First-principles data

Hf3Zr3Nb2N8 (C2/m), neutral nitrogen monovacancy (site 3 of 4), 48-site supercell by r2SCAN+SOC -> density of states N(E) averaged over approximately EF ± 0.4 eV 0.329 states/eV per atom
Pt2Pd5Al (Pbam), neutral nitrogen in an interstitial position, 32-site supercell by v2-sregTM -> density of states N(E) averaged over approximately EF ± 0.4 eV 0.896 states/eV per atom
Cu2Ge (P4/nmm), neutral copper-on-germanium antisite, 24-site supercell by r2SCAN+D3(BJ)-ATM -> density of states N(E) averaged over approximately EF ± 0.4 eV 0.333 states/eV per atom
ZrSe2 (P4/nmm), substitutional bismuth on the selenium site (8-fold site), 1 out of 16 by DFT-PBEsol -> density of states N(E) averaged over approximately EF ± 0.4 eV 0.561 states/eV per atom